[r2SCAN+rVV10] Hg2GaTe3Br (space group #4): average volume per atom = 33.2 Å³/atom
[DFT (r2SCAN)] Ti6Si2B (space group #189), (10-10) facet: surface energy = 2.54 J m-2
[the Boltzmann equation for a metal (r2SCAN, scaled by Ziman's formula, with PBEsol's spin-orbit correction)] 1T-SiTe2 (space group P-3m1): ρ_ph(77 K) from Ziman's formula (r2SCAN, with any SOC correction) = 19.75 μΩ-cm
[DFT (r2SCAN)] ZrTiN2 (zirconium titanium nitride) (space group #166): average volume per atom = 10.8 Å³/atom
[DFT (r2SCAN)] Y3Ga4Se (yttrium gallium selenide) (space group #166), (0001) facet: surface energy = 1.15 J m-2
[DFT-PBEsol] Li-Hg-Bi compound Li3Hg5Bi (space group #189): magnetic moment per atom = 0.00 μ_B/atom
[HSEsol] HgAs2 (mercury arsenide) (space group #33): ΔH_f = -0.01 eV atom⁻¹
[DFT (r2SCAN)] Ca-Ir-In compound Ca2Ir3In (space group #166) (remark: the magnetic order is undecided): magnetic moment per atom = 0.12 μ_B/atom
[phonons alone in r2SCAN, at 300 K] Zr5BC4 (space group #87), spin-orbit: if heavy: electron-phonon resistivity ρ_e-ph at room temperature = 11.51 μΩ-cm, r2SCAN electron mean free path at room temperature, including any spin-orbit correction = 16.6 nm
[Boltzmann equation in r2SCAN] 2H delafossite cuprous aluminate, temperature: 300: orientation-averaged phonon thermal conductivity at room temperature from r²SCAN Boltzmann transport calculations = 64.57 W m-1 K-1, worst-direction phonon thermal conductivity k_ph at room temperature (Boltzmann transport, r2SCAN) = 55.61 W m-1 K-1, r2SCAN Boltzmann-transport lattice thermal conductivity anisotropy (highest/lowest direction) at room temperature = 1.48, mean relative phonon linewidth at room temperature (BTE, r2SCAN) = 1.61 %, r2SCAN BTE coherent share of κ_lat at room temperature = 0.34 %; vs lab value: CuAlO2 (delafossite, R-3m): thermal conductivity 3.5 W/(m K) (298 K)
[Meep, on r2SCAN+D4] TiTa2B3 (titanium tantalum boride) (space group #63): ER of the wire-grid polarizer (WGP) at 248 nm = 34.8 dB, WGP transmission T (λ = 248 nm) = 45 %
[r2SCAN+DMFT at 600 K with no U on the anions and a fixed double counting, paramagnetic, from the conductivity under 0.5 eV] CsCo2As2 (cesium cobalt arsenide) (space group #139), double counting: fixed, bands: r2scan, kelvin: 600, wavelength: 5000: DMFT plasma frequency from the optical conductivity below 0.5 eV = 3.04 eV
[DFT (r2SCAN)] O'3-sodium nickel oxide (space group #12) (remark: the magnetic order is undecided): magnetic moment per atom = 0.25 μ_B/atom
[DFT (r2SCAN)] Tm3Au3Sb4 (space group I-43d): D_calc = 11.16 g/cm³, decomposition energy ΔE_d (compound minus competing phases) = -34 meV atom⁻¹
[ensemble Monte Carlo (on r2SCAN's valleys corrected by HSE06)] MgAl2Se4 (magnesium aluminum selenide) (space group #82), bands: hse06, direction: fastest, kelvin: 300, field: 100, length: 50: μ_e along the field (Monte Carlo) = 230 cm² V⁻¹ s⁻¹
[DFT (r2SCAN)] Ti5Ge2N8 (space group Cmmm): shear modulus of elasticity = 169 GPa, elastic modulus (E) = 416 GPa